Calculated properties

We ran GGA-PBEsol on cadmium replacing lithium in antifluorite Li2O (1 in every 32 substituted) and found that its total magnetic moment per cell is 1 μ_B and its highest spin moment of any atom is 0.093 μ_B.
We ran HLE16 on Ag substituting for Cd in MgCd2O3 in Cmc21 (1 in 12) and found that its total magnetic moment per cell is 1 μ_B and its highest spin moment of any atom is 0.274 μ_B.
We ran HSE on fluorine replacing oxygen in Cs2RbOCl in Cmcm, orthorhombic (1 in every 6 substituted) (remark: doubtful) and found that its total magnetic moment per cell is 1 μ_B.
We ran BEEF-vdW on copper replacing platinum (next to 2 Mo, 6 Ni and 4 Pt) in MoPt6Ni5 in Cmmm, orthorhombic (1 in every 18 substituted) (remark: doubtful) and found that its total magnetic moment per cell is 6.41 μ_B.
When a neutral antimony-site vacancy (next to 1 Al and 3 In) in InAl2As2Sb in P3m1, trigonal (48 atoms/cell) is calculated with LDA (remark: doubtful), the total magnetic moment per cell is 0.000 μ_B and the highest spin moment of any atom is 0.000 μ_B.
We ran GGA-PBEsol on molybdenum replacing aluminum in B20 PtAl (1 in every 16 substituted) (remark: doubtful) and found that its total magnetic moment per cell is 0.316 μ_B.
When indium replacing cadmium (next to 4 Te) in Cd2Zn3S2Te3 in Cm, monoclinic (1 in every 6 substituted) is calculated with PBEsol+D3(BJ) (remark: doubtful: the moment doesn't fit the electron count, so bands are partly filled on this k-mesh), the total magnetic moment per cell is 0.574 μ_B and the highest spin moment of any atom is 0.070 μ_B.
We ran PBEsol+SOC on zinc replacing ruthenium in Ba2LaRuO6 in R-3, rhombohedral (1 in every 4 substituted) (remark: not the ground state; doubtful) and found that its total magnetic moment per cell is 8 μ_B.